First-principles data

r2SCAN meta-GGA run on Rh2FeIn [P4/mmm] finished: interband contribution to ε2 at 0.5 eV = 35, interband contribution to ε2 at 0.75 eV = 25, interband contribution to ε2 at 1 eV = 24, interband contribution to ε2 at 1.25 eV = 27, interband contribution to ε2 at 1.5 eV = 36, interband contribution to ε2 at 2 eV = 31
r2SCAN meta-GGA run on Ga2PtPd5 [Pbam] finished: interband contribution to ε2 at 0.5 eV = 32, interband contribution to ε2 at 0.75 eV = 29, interband contribution to ε2 at 1 eV = 26, interband contribution to ε2 at 1.25 eV = 25, interband contribution to ε2 at 1.5 eV = 26, interband contribution to ε2 at 2 eV = 34
r2SCAN meta-GGA run on Sn4La3Ca3 [Amm2] finished: La 5d orbital occupancy per atom = 2.2, centroid of the occupied La 5d PDOS (EF = 0) = -1.46 eV, La 4f orbital occupancy per atom = 0.1, centroid of the occupied La 4f PDOS (EF = 0) = -1.06 eV, Sn 5s orbital occupancy per atom = 1.5, centroid of the occupied Sn 5s PDOS (EF = 0) = -7.09 eV
HSE06 hybrid DFT run on Fe2CaSrO5 [Pna21] finished: magnitude of the largest Fe magnetic moment within atomic spheres = 3.93 μ_B, magnitude of the largest O magnetic moment within atomic spheres = 0.13 μ_B